Calculated properties

ordered GaSe0.5S0.5, 2D sheet, bilayer, 0° twist, Se atop Ga by DFT-LDA -> computed band gap E_g 1.7 eV
MoSeTe, 2D sheet, bilayer, 0° twist, Te atop Mo by vdW-DF -> binding energy per unit area between the two layers 0.260 J/m2